Calculated properties

When the Mg_{Al}–C_{Al} complex in corundum (Al2O3) (charge +3, C1 symmetry) is calculated with PBEsol at r²SCAN's lattice (remark: the ground state's spin is unsure), the ⟨d(C–O)⟩ over 3 O neighbors of the defect C is 1.299 angstrom.